Calculated properties

When Fe3Rh2Ir3 (P4/mmm) is calculated with DFT (r2SCAN), the G-modulus is 136 GPa and the Young's modulus E is 348 GPa.

We ran DFT (PBEsol) on dititanium nitride (Pbcn) and found that its G-modulus is 110 GPa and its Young's modulus E is 281 GPa.

When ScGa2Ge (P4/mmm) is calculated with DFT (r2SCAN), the G-modulus is 31 GPa and the Young's modulus E is 83 GPa.

We ran r²SCAN+rVV10 on RhPS (R3) and found that its G-modulus is 116 GPa and its Young's modulus E is 286 GPa.

We ran r²SCAN+rVV10 on K5InSe4 (P2_1/m) and found that its G-modulus is 7 GPa and its Young's modulus E is 19 GPa.

We ran DFT (PBEsol) on CrRu3B8 (Pmm2) and found that its G-modulus is 208 GPa and its Young's modulus E is 508 GPa.

We ran DFT (r2SCAN) on MgPd3O7 (R-3) and found that its G-modulus is 38 GPa and its Young's modulus E is 101 GPa.

We ran r²SCAN+rVV10 on Hg8Mo3O13 (P2/c) and found that its G-modulus is 21 GPa and its Young's modulus E is 55 GPa.

We ran r²SCAN+rVV10 on SrSn2Sb2 (R-3m) and found that its G-modulus is 29 GPa and its Young's modulus E is 70 GPa.

When Tl2CdSiTe4 (I-42m) is calculated with DFT (r2SCAN), the G-modulus is 11 GPa and the Young's modulus E is 29 GPa.

When BaPdS2 (Cmcm) is calculated with r²SCAN+rVV10, the G-modulus is 22 GPa and the Young's modulus E is 58 GPa.

We ran r²SCAN+U on SrMn2O3 (Cmc21) and found that its G-modulus is 21 GPa and its Young's modulus E is 58 GPa.

We ran r²SCAN+U on KNiO2 (I-42d) and found that its G-modulus is 26 GPa and its Young's modulus E is 69 GPa.

We ran DFT (r2SCAN) on NiPtO3 (R3c) and found that its G-modulus is 95 GPa and its Young's modulus E is 249 GPa.

When Sr4AgHgSnSb (P4/mmm) is calculated with DFT (r2SCAN), the G-modulus is 25 GPa and the Young's modulus E is 60 GPa.

When NbGa2Al (I4/mmm) is calculated with DFT (r2SCAN), the G-modulus is 105 GPa and the Young's modulus E is 250 GPa.

When Mn4Al3As3TeSe3 (Pmn2_1) is calculated with r²SCAN+U, the G-modulus is 24 GPa and the Young's modulus E is 63 GPa.

We ran r²SCAN+rVV10 on Li8Cu3HgGe4 (P-43m) and found that its G-modulus is 43 GPa and its Young's modulus E is 105 GPa.

When BaCa2P2 (P-3m1) is calculated with r²SCAN+rVV10, the G-modulus is 25 GPa and the Young's modulus E is 63 GPa.

We ran DFT (r2SCAN) on germanium diarsenide (Pmc2_1) and found that its G-modulus is 12 GPa and its Young's modulus E is 31 GPa.

When CsCu3Se2 (C2/m) is calculated with r²SCAN+rVV10, the G-modulus is 18 GPa and the Young's modulus E is 48 GPa.

We ran DFT (r2SCAN) on TiTa4MoAs6 (P-6m2) and found that its G-modulus is 109 GPa and its Young's modulus E is 270 GPa.

We ran r²SCAN+U on tetragonal Ba2YCu3O6 (P4/mmm) and found that its G-modulus is 47 GPa and its Young's modulus E is 123 GPa.

When AgMgBeAlTe4 (I-4) is calculated with r²SCAN+rVV10, the G-modulus is 20 GPa and the Young's modulus E is 53 GPa.